Calculated properties

[LAK on r2SCAN geometries] underdense amorphous InGaZnO₄ of density 5.53 g/cm³, O atom (bonded to 2 In and 1 Ga; 2.97 Å from the defect) at interstitial H (charge -1; as a hydroxyl; nearest metals Zn at 2.6 Å, In at 2.8 Å, Ga at 2.9 Å, Ga at 2.9 Å and In at 3.1 Å) (remark: such values missed their lab check; a learned potential made the glass; it may ionize in a larger cell; metals trap two of the electrons, and in HSE06 such forms are almost never as stable as charge +1): nuclear quadrupole coupling constant C_Q of ¹⁷O = 4.46 MHz